According to r2SCAN, the 193Ir Mössbauer effect in PdIr$_2$YB in P4/mmm, No. 123 has an iridium isomer shift referenced to metallic iridium of -0.22 mm/s.
According to r2SCAN, the 193Ir Mössbauer effect in Ga$_2$Ir$_4$CrSc in P4/mmm, No. 123 has an iridium isomer shift referenced to metallic iridium of -0.20 mm/s.
At the r2SCAN level, the 193Ir Mössbauer effect in ordered Ta$_{2.5}$Nb$_{0.5}$Ir in P-4m2, No. 115 shows an iridium isomer shift referenced to metallic iridium of 1.43 mm/s.
At the r2SCAN+rVV10 level, the 193Ir Mössbauer effect in Ir$_2$Sr$_3$Sb$_4$ in C2/m, No. 12 shows an iridium isomer shift referenced to metallic iridium of -0.86 mm/s.
At the r2SCAN+rVV10 level, the 193Ir Mössbauer spectrum of Na2CaIrCl8 in P2/m shows an iridium isomer shift referenced to metallic iridium of -1.19 mm/s.
According to r2SCAN+rVV10, the 193Ir Mössbauer effect in IrInF$_6$ in C2/m, No. 12 has an iridium isomer shift referenced to metallic iridium of -3.07 mm/s.
According to r2SCAN, the 193Ir Mössbauer effect in CuIr$_2$Rh$_6$ in C2/m, No. 12 has an iridium isomer shift referenced to metallic iridium of 0.63 mm/s.
According to r2SCAN, the 193Ir Mössbauer spectrum of Ra2LaIrO6 in Fm-3m has an iridium isomer shift referenced to metallic iridium of -0.02 mm/s and a Mössbauer quadrupole splitting of iridium of 0.00 mm/s.
At the r2SCAN level, the 193Ir Mössbauer effect in IrAg$_2$Ca$_2$O$_6$ in C2/m, No. 12 shows an iridium isomer shift referenced to metallic iridium of 0.74 mm/s.
At the r2SCAN level, the 193Ir Mössbauer spectrum of CrFeIr2 in Pmmm shows an iridium isomer shift referenced to metallic iridium of 0.88 mm/s.
At the r2SCAN level, the 193Ir Mössbauer effect in ZnIrCoV in F-43m, No. 216 shows an iridium isomer shift referenced to metallic iridium of 1.07 mm/s.
At the r2SCAN level, the 193Ir Mössbauer effect in IrNdH$_6$ in R-3m, No. 166 shows an iridium isomer shift referenced to metallic iridium of 0.73 mm/s.
At the r2SCAN level, the 193Ir Mössbauer effect in IrRuCaAs$_2$ in I-4m2, No. 119 shows an iridium isomer shift referenced to metallic iridium of -0.76 mm/s.
According to r2SCAN, the 193Ir Mössbauer effect in Al$_4$AgIrY$_2$ in Amm2, No. 38 has an iridium isomer shift referenced to metallic iridium of 0.69 mm/s.
At the r2SCAN level, the 193Ir Mössbauer effect in GaIrCu$_2$ in F-43m, No. 216 shows an iridium isomer shift referenced to metallic iridium of -0.14 mm/s and a Mössbauer quadrupole splitting of iridium of 0.00 mm/s.
According to r2SCAN, the 193Ir Mössbauer effect in half-Heusler SnIrNb has an iridium isomer shift referenced to metallic iridium of 1.04 mm/s and a Mössbauer quadrupole splitting of iridium of 0.00 mm/s.
According to r2SCAN, the 193Ir Mössbauer spectrum of Ti3WIr2 in Cmmm has an iridium isomer shift referenced to metallic iridium of 1.32 mm/s.
At the r2SCAN level, the 193Ir Mössbauer spectrum of Ti4Mo3Ir in Pmmm shows an iridium isomer shift referenced to metallic iridium of 1.48 mm/s.
According to r2SCAN, the 193Ir Mössbauer effect in Sn$_3$IrRh$_2$Sc$_3$ in P-62m, No. 189 has an iridium isomer shift referenced to metallic iridium of 0.17 mm/s.
According to r2SCAN, the 193Ir Mössbauer effect in Al$_6$IrFe$_5$ in Cmmm, No. 65 has an iridium isomer shift referenced to metallic iridium of 0.30 mm/s.
According to r2SCAN, the 193Ir Mössbauer spectrum of YIrAl4 in Cmcm has an iridium isomer shift referenced to metallic iridium of 1.22 mm/s.
According to r2SCAN, the 193Ir Mössbauer effect in double perovskite IrMgPr$_2$O$_6$ has an iridium isomer shift referenced to metallic iridium of -1.03 mm/s.
At the r2SCAN level, the 193Ir Mössbauer effect in ordered CaIrGa$_{0.5}$Al$_{0.5}$ in Ibam, No. 72 shows an iridium isomer shift referenced to metallic iridium of 1.70 mm/s.
At the r2SCAN level, the 193Ir Mössbauer effect in Ga$_2$Ir$_2$Sc in P4/mbm, No. 127 shows an iridium isomer shift referenced to metallic iridium of -0.16 mm/s.